First-principles data

formula, space group, system, theory, remark, result
CaSnN2, "R-3m, No. 166", "wavelength: 355, thickness: 2000, diameter: 50, bias: 3, gap: HSE06, bands: semilocal", "a photodiode's simulation (drift-diffusion, with HSE06's gap and AMSET on r²SCAN's bands)", -, PD bandwidth 13.64 GHz; QE at 355 nm 100 %; product of 3 dB bandwidth and QE 13.64 GHz; saturation current density J_sat 1775.1 A/cm²
Ca2ScIn2GaO8, "Pmc21, No. 26", "wavelength: 193, thickness: 2000, diameter: 80, bias: 5, gap: HSE06, bands: semilocal", "a photodiode's simulation (drift-diffusion, with HSE06's gap and AMSET on r²SCAN's bands)", -, PD bandwidth 6.18 GHz; QE at 193 nm 100 %; product of 3 dB bandwidth and QE 6.18 GHz; saturation current density J_sat 771.6 A/cm²
BeAl2GeN4, Pmn21, "wavelength: 193, thickness: 2000, diameter: 80, bias: 5, gap: HSE06, bands: semilocal", "a photodiode's simulation (drift-diffusion, with HSE06's gap and AMSET on r²SCAN's bands)", -, PD bandwidth 13.92 GHz; QE at 193 nm 100 %; product of 3 dB bandwidth and QE 13.92 GHz; saturation current density J_sat 1595.3 A/cm²
ordered Sn0.5Si0.5O2, "P-1, No. 2", "wavelength: 248, thickness: 2000, diameter: 80, bias: 5, gap: HSE06, bands: semilocal", "a photodiode's simulation (drift-diffusion, with HSE06's gap and AMSET on r²SCAN's bands)", -, PD bandwidth 4.58 GHz; QE at 248 nm 100 %; product of 3 dB bandwidth and QE 4.58 GHz; saturation current density J_sat 297.8 A/cm²
Si27As4, I-43m, "wavelength: 850, thickness: 600, diameter: 5, bias: 1.2, gap: HSE06, bands: hse06", "a photodiode's simulation (drift-diffusion, with HSE06's gap and carriers and r²SCAN's spectrum)", -, PD bandwidth 82.46 GHz; QE at 850 nm 26 %; product of 3 dB bandwidth and QE 21.77 GHz; saturation current density J_sat 35968.1 A/cm²
TiSi39C40, "Pm, No. 6", "wavelength: 355, thickness: 2000, diameter: 80, bias: 5, gap: HSE06, bands: semilocal", "a photodiode's simulation (drift-diffusion, with HSE06's gap and AMSET on r²SCAN's bands)", -, PD bandwidth 11.00 GHz; QE at 355 nm 84 %; product of 3 dB bandwidth and QE 9.27 GHz; saturation current density J_sat 1485.5 A/cm²
BaSnGePN5, "P212121, No. 19", "wavelength: 248, thickness: 2000, diameter: 50, bias: 3, gap: HSE06, bands: semilocal", "a photodiode's simulation (drift-diffusion, with HSE06's gap and AMSET on r²SCAN's bands)", -, PD bandwidth 4.07 GHz; QE at 248 nm 100 %; product of 3 dB bandwidth and QE 4.07 GHz; saturation current density J_sat 257.4 A/cm²
Cd2B2O5, P-1, "wavelength: 248, thickness: 2000, diameter: 80, bias: 5, gap: HSE06, bands: semilocal, electron mobility: 100", "a photodiode's simulation (drift-diffusion from r²SCAN and HSE06, with an input set by hand)", with an input set by hand, PD bandwidth 0.38 GHz; QE at 248 nm 90 %; product of 3 dB bandwidth and QE 0.34 GHz; saturation current density J_sat 94.1 A/cm²
CaP2N4, P21, "wavelength: 193, thickness: 2000, diameter: 80, bias: 5, gap: HSE06, bands: semilocal", "a photodiode's simulation (drift-diffusion, with HSE06's gap and AMSET on r²SCAN's bands)", -, PD bandwidth 0.98 GHz; QE at 193 nm 100 %; product of 3 dB bandwidth and QE 0.98 GHz; saturation current density J_sat 103.0 A/cm²
ZnIn2S4, "I-4, No. 82", -, "a photodiode's simulation (drift-diffusion, with HSE06's gap and AMSET on r²SCAN's bands)", -, PD bandwidth 7.32 GHz; product of 3 dB bandwidth and QE 7.32 GHz; saturation current density J_sat 361.0 A/cm²; QE at 355 nm 100 %
Mg4HgZn3Te8, P-4, "wavelength: 355, thickness: 2000, diameter: 80, bias: 5, gap: HSE06, bands: semilocal", "a photodiode's simulation (drift-diffusion, with HSE06's gap and AMSET on r²SCAN's bands)", -, PD bandwidth 7.38 GHz; QE at 355 nm 100 %; product of 3 dB bandwidth and QE 7.38 GHz; saturation current density J_sat 419.8 A/cm²
ZnBeO2, "Pna21, No. 33", "wavelength: 193, thickness: 1200, diameter: 40, bias: 3, gap: HSE06, bands: semilocal", "a photodiode's simulation (drift-diffusion, with HSE06's gap and AMSET on r²SCAN's bands)", -, PD bandwidth 19.68 GHz; QE at 193 nm 100 %; product of 3 dB bandwidth and QE 19.68 GHz; saturation current density J_sat 1979.9 A/cm²
hexagonal ZnS, -, "wavelength: 355, thickness: 2000, diameter: 50, bias: 3, gap: HSE06, bands: semilocal, hole mobility: 280", "a photodiode's simulation (drift-diffusion from r²SCAN and HSE06, with an input set by hand)", "for evenly absorbed light, since the calculation absorbs none", PD bandwidth 12.18 GHz; saturation current density J_sat 1435.3 A/cm²
RuAs4, "C2/c, No. 15", "wavelength: 980, thickness: 1000, diameter: 20, bias: 1, gap: HSE06, bands: hse06, shift: -0.28", "a photodiode's simulation (drift-diffusion from r²SCAN+rVV10 and HSE06, with an input set by hand)", with an input set by hand, PD bandwidth 19.86 GHz; QE at 980 nm 72 %; product of 3 dB bandwidth and QE 14.28 GHz; saturation current density J_sat 2174.7 A/cm²
InGeAsS, P63mc, "wavelength: 580, thickness: 500, diameter: 5, bias: 0, gap: HSE06, bands: semilocal", "a photodiode's simulation (drift-diffusion, with HSE06's gap and AMSET on r²SCAN's bands)", -, PD bandwidth 37.76 GHz; QE at 580 nm 82 %; product of 3 dB bandwidth and QE 30.97 GHz; saturation current density J_sat 5921.6 A/cm²
calcium-ferrite-type CaGa2O4, "Pnma, No. 62", "wavelength: 193, thickness: 2000, diameter: 80, bias: 5, gap: HSE06, bands: semilocal", "a photodiode's simulation (drift-diffusion, with HSE06's gap and AMSET on r²SCAN's bands)", -, PD bandwidth 7.92 GHz; QE at 193 nm 100 %; product of 3 dB bandwidth and QE 7.92 GHz; saturation current density J_sat 1133.9 A/cm²
ordered Hg0.5Cd0.5Br2, "R-3m, No. 166", "wavelength: 355, thickness: 2000, diameter: 50, bias: 3, gap: HSE06, bands: semilocal, hole mobility: 2.1", "a photodiode's simulation (drift-diffusion from r²SCAN+rVV10 and HSE06, with an input set by hand)", with an input set by hand, PD bandwidth 1.07 GHz; QE at 355 nm 97 %; product of 3 dB bandwidth and QE 1.04 GHz; saturation current density J_sat 99.4 A/cm²
Pd3P2Se6S2, P-3m1, -, "a photodiode's simulation (drift-diffusion, with HSE06's gap and AMSET on r²SCAN's bands)", "for evenly absorbed light, since the calculation absorbs none", PD bandwidth 13.09 GHz; saturation current density J_sat 2462.0 A/cm²
BaCeN2, P63/mmc, -, "a photodiode's simulation (drift-diffusion, with HSE06's gap and carriers and r²SCAN's spectrum)", "for evenly absorbed light, since the calculation absorbs none", PD bandwidth 3.87 GHz; saturation current density J_sat 2636.1 A/cm²
MgIn2Te4, "I-4, No. 82", "wavelength: 430, thickness: 400, diameter: 20, bias: 0.8, gap: HSE06, bands: semilocal", "a photodiode's simulation (drift-diffusion, with HSE06's gap and AMSET on r²SCAN's bands)", -, PD bandwidth 36.30 GHz; QE at 430 nm 100 %; product of 3 dB bandwidth and QE 36.30 GHz; saturation current density J_sat 5537.0 A/cm²
zinc-blende GaAs, F-43m, "wavelength: 850, thickness: 600, diameter: 5, bias: 1.2, gap: G0W0, bands: hse06", "a photodiode's simulation (drift-diffusion, with G0W0's gap, HSE06's carriers and r²SCAN's spectrum)", -, PD bandwidth 82.88 GHz; QE at 850 nm 56 %; product of 3 dB bandwidth and QE 46.23 GHz; saturation current density J_sat 32032.6 A/cm²
HgGeSe3, "P2221, No. 17", "wavelength: 980, thickness: 1500, diameter: 20, bias: 2, gap: HSE06, bands: hse06, shift: -0.5", "a photodiode's simulation (drift-diffusion from r²SCAN+rVV10 and HSE06, with an input set by hand)", with an input set by hand, PD bandwidth 4.41 GHz; QE at 980 nm 100 %; product of 3 dB bandwidth and QE 4.40 GHz; saturation current density J_sat 437.4 A/cm²
BaZn4Se5, "P-4m2, No. 115", "wavelength: 355, thickness: 2000, diameter: 80, bias: 5, gap: HSE06, bands: semilocal", "a photodiode's simulation (drift-diffusion, with HSE06's gap and AMSET on r²SCAN's bands)", -, PD bandwidth 1.92 GHz; QE at 355 nm 100 %; product of 3 dB bandwidth and QE 1.92 GHz; saturation current density J_sat 146.2 A/cm²
CaCdSe2, "R-3m, No. 166", "wavelength: 355, thickness: 2000, diameter: 50, bias: 3, gap: HSE06, bands: semilocal", "a photodiode's simulation (drift-diffusion, with HSE06's gap and AMSET on r²SCAN's bands)", -, PD bandwidth 5.59 GHz; QE at 355 nm 100 %; product of 3 dB bandwidth and QE 5.59 GHz; saturation current density J_sat 476.9 A/cm²
Ba3Bi2O6, "I4/mmm, No. 139", -, "a photodiode's simulation (drift-diffusion, with HSE06's gap and carriers and r²SCAN's spectrum)", "for evenly absorbed light, since the calculation absorbs none", PD bandwidth 1.80 GHz; saturation current density J_sat 1103.1 A/cm²
PbSn2O5, "Pbam, No. 55", "wavelength: 355, thickness: 2000, diameter: 80, bias: 5, gap: HSE06, bands: semilocal", "a photodiode's simulation (drift-diffusion, with HSE06's gap and AMSET on r²SCAN's bands)", -, PD bandwidth 1.68 GHz; QE at 355 nm 100 %; product of 3 dB bandwidth and QE 1.68 GHz; saturation current density J_sat 275.8 A/cm²
LiGaO2, "P212121, No. 19", "wavelength: 193, thickness: 1200, diameter: 40, bias: 3, gap: HSE06, bands: semilocal", "a photodiode's simulation (drift-diffusion, with HSE06's gap and AMSET on r²SCAN's bands)", -, PD bandwidth 19.38 GHz; QE at 193 nm 100 %; product of 3 dB bandwidth and QE 19.38 GHz; saturation current density J_sat 1651.8 A/cm²
CaGa2Si2As2, R-3m, -, "a photodiode's simulation (drift-diffusion, with HSE06's gap and carriers and r²SCAN+rVV10's spectrum)", -, PD bandwidth 15.27 GHz; product of 3 dB bandwidth and QE 7.95 GHz; saturation current density J_sat 1592.2 A/cm²; QE at 850 nm 52 %
ordered CdGe0.5Si0.5As2, "I-4, No. 82", "wavelength: 850, thickness: 800, diameter: 10, bias: 2.8, gap: HSE06, bands: hse06", "a photodiode's simulation (drift-diffusion, with HSE06's gap and carriers and r²SCAN+rVV10's spectrum)", -, PD bandwidth 79.50 GHz; QE at 850 nm 87 %; product of 3 dB bandwidth and QE 69.08 GHz; saturation current density J_sat 32117.6 A/cm²
pyrochlore La2Sn2O7, -, "wavelength: 193, thickness: 2000, diameter: 50, bias: 3, gap: HSE06, bands: semilocal", "a photodiode's simulation (drift-diffusion, with HSE06's gap and AMSET on r²SCAN's bands)", -, PD bandwidth 5.37 GHz; QE at 193 nm 100 %; product of 3 dB bandwidth and QE 5.37 GHz; saturation current density J_sat 551.3 A/cm²
CsZnInAs2, "C2/m, No. 12", -, "a photodiode's simulation (drift-diffusion, with HSE06's gap and carriers and r²SCAN's spectrum)", -, PD bandwidth 8.67 GHz; product of 3 dB bandwidth and QE 4.81 GHz; saturation current density J_sat 4423.5 A/cm²; QE at 940 nm 56 %
AlGe8Sb, Pmn21, "wavelength: 940, thickness: 800, diameter: 10, bias: 2.8, gap: HSE06, bands: hse06", "a photodiode's simulation (drift-diffusion, with HSE06's gap and carriers and r²SCAN+rVV10's spectrum)", -, PD bandwidth 86.44 GHz; QE at 940 nm 90 %; product of 3 dB bandwidth and QE 77.59 GHz; saturation current density J_sat 35421.2 A/cm²